Calculated properties

Compound  Space group  System  Functional  Remark  Result
NbMoIr$_2$Co$_4$  Amm2  -  PBEsol  -  formation enthalpy -0.26 eV atom⁻¹
Mg5ZnSe3Te3  P3m1  +0.75% biaxial strain in the (11-20) plane  HSE06  -  strain along the (11$\bar{2}$0) plane normal -0.681 %
CaLaBiZrO$_6$  R3  fixed SrLaBiZrO$_6$ cell  r2SCANh  -  strong-absorption edge at α = 10 × 10⁴ cm⁻¹ 5.255 eV; optical reflectivity at a wavelength of 589 nm 12.52 %; refractive index at 589 nm 2.095; Im(ñ) at 589 nm 0.000; refractive index at 193 nm 2.977; Im(ñ) at 193 nm 0.991
Pt5Ni  Cmmm  -  BEEF-vdW  -  formation enthalpy -0.04 eV atom⁻¹
Ag$_2$ZnF$_4$  Aem2  -  PET-MAD-S 1.6 (machine-learned potential)  -  atomic volume 15.7 A^3/atom
BeCuGaSe$_3$  Cc  (001) biaxial strain, ε = -0.5%  r2SCAN  doubtful  direction-averaged hole mass m$_h$ (harmonic mean) 0.440 m_0
ZrTiPd2Si4  Pm  -  PET-OMAD-S (machine-learned potential)  -  atomic volume 15.2 A^3/atom
Ru$_5$CoNi$_2$  I4/mmm  -  PBEsol  -  formation enthalpy 0.18 eV atom⁻¹